Computed values

compound & symmetry & theory & energy of formation [eV per atom] \\
\hline
CuHfTaTe$_5$ & No. 12 & r2SCAN+rVV10 & -0.54 \\